{"compound": "Sr4GaSi3 (strontium gallium silicide)", "space_group": "Pmm2", "system": "point defect Al(Si) (site 1 of 3), 1 out of 12", "method": "SG4", "density of electronic states g(E) within roughly 0.4 eV on either side of the Fermi level [states/eV per atom]": 0.462}
{"compound": "Ti-Rh-Ni compound TiRh2Ni", "space_group": "P4/mmm", "system": "point defect Fe(Ni), 1 out of 8", "method": "DFT-HSE06", "density of electronic states g(E) within roughly 0.4 eV on either side of the Fermi level [states/eV per atom]": 0.373, "spin polarisation in the vicinity of the Fermi level [%]": -30.67, "max. atomic spin moment m_s [μB]": 3.675}
{"compound": "Hf-Zr-Zn compound HfZr2Zn3", "space_group": "P4/mmm", "system": "point defect Zr(Hf)^×, 24-site supercell", "method": "DFT-HSE06", "density of electronic states g(E) within roughly 0.4 eV on either side of the Fermi level [states/eV per atom]": 0.285}
{"compound": "Au-Ag-Bi compound Au4Ag3Bi", "space_group": "Pmma", "system": "point defect Cd(Au) (site 1 of 2), 1 out of 16", "method": "r2SCAN+SOC", "density of electronic states g(E) within roughly 0.4 eV on either side of the Fermi level [states/eV per atom]": 0.287}
{"compound": "Ni-Ag-Cu-Sn compound Ni3Ag7Cu2Sn4", "space_group": "Pm", "system": "point defect Pt(Cu) (next to 4 Ag, 4 Ni and 4 Sn), 1 out of 4", "method": "SOGGA11", "density of electronic states g(E) within roughly 0.4 eV on either side of the Fermi level [states/eV per atom]": 0.441}
{"compound": "Ca3Ir2Si4 (calcium iridium silicide)", "space_group": "C2/m", "method": "r2SCAN+rVV10", "density of electronic states g(E) within roughly 0.4 eV on either side of the Fermi level [states/eV per atom]": 0.388}
{"compound": "SrW4O12 (strontium tungsten oxide)", "space_group": "Im-3m", "system": "point defect W(i)^×, 34-site supercell", "method": "vdW-DF2", "remark": "doubtful: the cell's symmetry or starting geometry may have kept it from a lower structure", "density of electronic states g(E) within roughly 0.4 eV on either side of the Fermi level [states/eV per atom]": 0.334}
{"compound": "ordered Sn0.5Si3Ge2.5C", "space_group": "P1", "system": "point defect V(Si)^× (site 2 of 6), 28-site supercell", "method": "DFT-PBEsol", "density of electronic states g(E) within roughly 0.4 eV on either side of the Fermi level [states/eV per atom]": 0.232}
{"compound": "ordered ScSe0.25S0.75", "space_group": "Pm-3m", "method": "DFT-r2SCAN", "density of electronic states g(E) within roughly 0.4 eV on either side of the Fermi level [states/eV per atom]": 0.569}
{"compound": "RhO2 (rhodium oxide)", "space_group": "Pa-3", "method": "DFT (LDA)", "density of electronic states g(E) within roughly 0.4 eV on either side of the Fermi level [states/eV per atom]": 0.650}
{"compound": "B2 AlFe", "system": "point defect Zn(Fe), 1 out of 16", "method": "DFT-PBEsol", "density of electronic states g(E) within roughly 0.4 eV on either side of the Fermi level [states/eV per atom]": 1.064, "spin polarisation in the vicinity of the Fermi level [%]": -52.90, "net spin magnetic moment per cell [μB]": 9.254, "max. atomic spin moment m_s [μB]": 1.397}
{"compound": "As2HfNi4P2TiZr", "space_group": "Pm", "method": "DFT-PBEsol", "remark": "doubtful: the average over energy may be far from the value at the Fermi level itself, and can even change the other way", "density of electronic states g(E) within roughly 0.4 eV on either side of the Fermi level [states/eV per atom]": 0.386}
{"compound": "Ta-Nb-Rh compound Ta2Nb5Rh", "space_group": "I4/mmm", "method": "r2SCAN+SOC", "density of electronic states g(E) within roughly 0.4 eV on either side of the Fermi level [states/eV per atom]": 0.800}
{"compound": "TiZnIn2", "space_group": "P4/mmm", "system": "Ga substituting for Zn, 1 in 8", "method": "DFT-r2SCAN", "density of electronic states g(E) within roughly 0.4 eV on either side of the Fermi level [states/eV per atom]": 0.390}
{"compound": "Pd5HgSe (palladium mercury selenide)", "space_group": "P4/mmm", "method": "DFT-PBEsol", "density of electronic states g(E) within roughly 0.4 eV on either side of the Fermi level [states/eV per atom]": 0.368}
{"compound": "SrLa2Sn2", "space_group": "P4/mbm", "system": "Sb substituting for Sn, 1 in 12", "method": "DFT-HSE06", "density of electronic states g(E) within roughly 0.4 eV on either side of the Fermi level [states/eV per atom]": 0.578}